Computed values

Formula	Space group	System	Method	Theoretical band gap [eV]
PbFI	P4/nmm, tetragonal	atomically thin sheet, 1 layer	HSE06@PBE	3.13
SnGeS4	I41/a, tetragonal	atomically thin sheet, 1 layer	r2SCAN+D3(BJ)	1.73
HgCd2S2Se	Cm, monoclinic	-	r²SCAN	0.71
SnGeO4	F222, orthorhombic	-	GW (G₀W₀@PBE)	2.97
Y2In	P63/mmc	(11-20) surface, 8.0 Å film	GGA-PBEsol	0.00
Mo2WS4Se2	Cm, monoclinic	atomically thin sheet, 1 layer	HSE06@PBE	2.29
Al2NbCs3C3	P-62m, hexagonal	(10-10) surface, 16.1 Å film	GGA-PBE	0.00
half-Heusler SnInLi	F-43m, cubic	(110) surface, 11.8 Å film	GGA-PBE	0.00